Computed values

We ran DFT (r2SCAN) on vacancy-mediated migration of calcium in tantalum silicide TaSi2 (P6_222) (Si-site substitutional–vacancy pair, vacancy also on the Si site) and found that its Bader charge of Ca (at the transition state) is 1.10 e, its magnetic moment of Ca (at the transition state) is 0 μB, its relaxation volume (at the transition state) is 14.1 Å³, its shortest Ca-Si distance (at the transition state) is 2.65 Å and its shortest Ca-Ta distance (at the transition state) is 2.77 Å.

When Si-Ge bond oxidation in an aqueous medium with H2SO5 as the oxidizing agent (SiGe represented by a SiH3-GeH3 cluster) (extra explicit H2O: 3, etchant: 1 M and preassociated, oxidation: single-step) is calculated with r2SCAN-D4/SMD//B3LYP-D4 (remark: this method missed its lab check; another saddle is lower in this method; ωB97M-V's barriers for Ge and SiGe are far above those from measured etch rates), the Gibbs energy barrier at 25 °C (largest rise from the reactants or any minimum reached first) is 90.5 kJ/mol and the log10 of the Eyring rate per bond in s⁻¹ (25 °C, 1 mol/L of preassociated etchant) is -3.1.